Calculated properties

Q: What does PBEsol+D3(BJ) give for hawleyite (cadmium sulphide) (-3% axial strain in the [001] direction)?
A: The elastic strain energy is 1.624 meV per atom and the σ (uniaxial, tension positive) is -0.665 GPa.